Formula & Space group & Case & Method & Remark & Result \\
\hline
HCl* → Cl* + H* on Al/Ir-terminated IrAl(110) & - & - & RPBE//rev-vdW-DF2 & the saddle is mainly another motion than the bond's breaking & activation energy from the adsorbed reactant 0.18 eV; saddle-point energy with respect to the gaseous reactant 0.16 eV \\
low-density a-InGaZnO$_{4}$ (ρ = 5.53 g/cm³) & - & Zn atom (bonded to 4 O; 3.24 Å from the defect) at interstitial H (charge +1; as a hydroxyl; nearest metals Zn at 2.5 Å, In at 2.6 Å, Zn at 2.6 Å, Ga at 2.7 Å and Zn at 2.9 Å) & LAK on r²SCAN geometries & such values missed their lab check; a learned potential made the glass; the structure isn't a minimum in HSE06; includes a lasting rearrangement of the glass & ⁶⁷Zn quadrupolar coupling constant C_Q 20.5 MHz \\
gas-phase dissociative ionization e⁻ + NsBu2 → CH3CHNCH(CH3)CH2CH3⁺ + C2H5 + 2 e⁻ & - & parent molecule: di-sec-butylaminyl radical & ωB97M-V//ωB97X-D3(BJ) & not checked against measurements & reaction threshold energy from thermochemistry at 0 K 9.17 eV \\
hexagonal SnNbS$_{2}$ & P6$_{3}$/mmc & r2SCAN-optimized geometry & DFT-HSE06 & - & areal ballistic conductance for transport normal to the (0001) plane 0.0895 ×10¹⁵ S/m²; areal ballistic conductance for transport normal to the (10$\bar{1}$0) plane 0.354 ×10¹⁵ S/m²; areal ballistic conductance for transport normal to the (11$\bar{2}$0) plane 0.335 ×10¹⁵ S/m²; areal ballistic conductance for transport normal to the (10$\bar{1}$1) plane 0.353 ×10¹⁵ S/m² \\